compound & symmetry & functional & result \\
\hline
Sr2PuO4 & Pbam & r2SCAN+U & modulus of the Pu atomic spin moment with SO coupling 3.35 μB \\
CuMnTe$_{3}$ & No. 2 & DFT-r2SCAN & modulus of the Mn atomic spin moment with SO coupling 3.69 μB; net spin moment with SOC 3.08 μB per formula unit \\
TlGeIrO$_{6}$ & No. 163 & DFT-r2SCAN & modulus of the Ir atomic spin moment with SO coupling 0.66 μB \\
RbGdTe$_{2}$O$_{8}$ & No. 15 & DFT-r2SCAN & modulus of the Gd atomic spin moment with SO coupling 6.81 μB \\
RuPt$_{2}$ & No. 63 & DFT-r2SCAN & modulus of the Ru atomic spin moment with SO coupling 0.74 μB \\
BaAg$_{2}$PuCl$_{8}$ & No. 2 & r2SCAN+rVV10 & modulus of the Pu atomic spin moment with SO coupling 3.72 μB; net spin moment with SOC 3.85 μB per formula unit \\
CoIr$_{3}$ & No. 47 & DFT-r2SCAN & modulus of the Co atomic spin moment with SO coupling 1.85 μB \\
CaHgUBr$_{6}$ & No. 163 & r2SCAN+rVV10 & modulus of the U atomic spin moment with SO coupling 1.79 μB; net spin moment with SOC 1.87 μB per formula unit \\
La$_{2}$EuPt$_{3}$Pb$_{3}$ & No. 38 & DFT-r2SCAN & modulus of the Eu atomic spin moment with SO coupling 6.75 μB \\
LiCuU$_{2}$O$_{2}$Se$_{2}$ & No. 115 & DFT-r2SCAN & modulus of the U atomic spin moment with SO coupling 2.15 μB \\
GdYO2Te & I4mm & DFT-r2SCAN & modulus of the Gd atomic spin moment with SO coupling 6.82 μB \\
Gd$_{3}$ReO$_{7}$ & No. 63 & DFT-r2SCAN & modulus of the Gd atomic spin moment with SO coupling 6.81 μB; modulus of the Re atomic spin moment with SO coupling 0.79 μB; net spin moment with SOC 0.05 μB per formula unit \\
KCr$_{2}$Te$_{4}$ & No. 10 & r2SCAN+rVV10 & modulus of the Cr atomic spin moment with SO coupling 3.07 μB; modulus of the Te atomic spin moment with SO coupling 0.16 μB; net spin moment with SOC 5.55 μB per formula unit \\
Hf$_{2}$CoSi$_{2}$ & No. 127 & DFT-r2SCAN & modulus of the Co atomic spin moment with SO coupling 0.76 μB \\
HfVRh$_{4}$Zn$_{2}$ & No. 123 & DFT-r2SCAN & modulus of the V atomic spin moment with SO coupling 0.53 μB; net spin moment with SOC 0.76 μB per formula unit \\
FeNi$_{14}$Sb & No. 123 & DFT-r2SCAN & modulus of the Fe atomic spin moment with SO coupling 3.20 μB; net spin moment with SOC 10.92 μB per formula unit \\
U$_{2}$(C$_{2}$O$_{4}$)F$_{6}$·2H$_{2}$O & No. 15 & r2SCAN+U & modulus of the U atomic spin moment with SO coupling 1.61 μB \\
Ra$_{2}$PuAmO$_{6}$ & No. 225 & DFT-r2SCAN & modulus of the Pu atomic spin moment with SO coupling 3.02 μB; modulus of the Am atomic spin moment with SO coupling 4.75 μB \\
Bi$_{2}$CuMnSe$_{5}$ & No. 36 & r2SCAN+rVV10 & modulus of the Mn atomic spin moment with SO coupling 4.07 μB; net spin moment with SOC 3.99 μB per formula unit \\
HfNi2P2 & P-3m1 & DFT-r2SCAN & modulus of the Ni atomic spin moment with SO coupling 0.28 μB \\
Y$_{2}$Sc$_{2}$BiP & No. 107 & DFT-r2SCAN & modulus of the Sc atomic spin moment with SO coupling 0.41 μB \\
FeRuRhSn & No. 216 & DFT-r2SCAN & modulus of the Fe atomic spin moment with SO coupling 3.40 μB; modulus of the Ru atomic spin moment with SO coupling 0.85 μB; modulus of the Rh atomic spin moment with SO coupling 0.52 μB; net spin moment with SOC 4.68 μB per formula unit \\
CrCoIr$_{6}$ & No. 123 & DFT-r2SCAN & modulus of the Cr atomic spin moment with SO coupling 2.32 μB; modulus of the Co atomic spin moment with SO coupling 2.03 μB; modulus of the Ir atomic spin moment with SO coupling 0.33 μB; net spin moment with SOC 1.51 μB per formula unit \\
Tl$_{2}$Rh$_{2}$PuO$_{6}$ & No. 12 & DFT-r2SCAN & modulus of the Pu atomic spin moment with SO coupling 3.41 μB \\